[r2SCAN+rVV10//rev-vdW-DF2] Zr(CH3)I3* + H* → ZrI3* + CH4* step on Al-terminated ZrAl3(110) with the D0₂₃ structure (remark: the same calculation in rev-vdW-DF2 missed its lab check): Ea relative to separately adsorbed reactants = 0.95 eV
[RPBE//rev-vdW-DF2] the reaction Ir(hfac)(CO)2* + O* → Ir(CF3C(O)CC(CF3)O)(CO)2* + OH* on Ir(111) precovered with 5.0 O per nm², 1.61 nm² cell, hfac: hexafluoroacetylacetonate: Ea relative to separately adsorbed reactants = 2.79 eV
[rev-vdW-DF2] the reaction CH3OH* + Cl* → CH3O* + HCl* on Mo(110) precovered with 8.9 Cl per nm², 1.12 nm² cell (remark: this method missed its lab check on clean surfaces' barriers; the saddle has no imaginary mode on a rigid slab): Ea relative to separately adsorbed reactants = 0.67 eV
[r2SCAN+rVV10//rev-vdW-DF2] elementary step C2H5* + O* → C2H4* + OH* on Rh(100) (remark: the same calculation in rev-vdW-DF2 missed its lab check; a lower path, on which other bonds change too, may exist): Ea relative to separately adsorbed reactants = 0.75 eV
[r2SCAN+rVV10//rev-vdW-DF2] RuF5* + AlCl2* -> RuF4* + AlCl2F* on Al/Ru-terminated RuAl (110) (remark: the same calculation in rev-vdW-DF2 missed its lab check; the slab's lower magnetic state isn't used): Ea relative to separately adsorbed reactants = 0.30 eV
[optB88-vdW//rev-vdW-DF2] Ni(TMEDA)Cl2* + Al(CH3)2* → Ni(TMEDA)Cl* + Al(CH3)2Cl* on Al-terminated NiAl(100), tmeda: tetramethylethylenediamine (remark: the same calculation in rev-vdW-DF2 missed its lab check; the barrier may be far too high, as the path may not begin at the reactant's lowest pose; only an estimate, as no saddle converged): Ea relative to separately adsorbed reactants = 0.89 eV
[RPBE//rev-vdW-DF2] the reaction HfNI2* + H* → HfNI* + HI* on Hf/N-terminated HfN(100) (remark: close to its periodic image, so may depend on the cell's size; freeing the products takes more than this barrier; the path's real top is probably higher; only an estimate, as no saddle converged; a reactant or product has no intact minimum): Ea relative to separately adsorbed reactants = 3.20 eV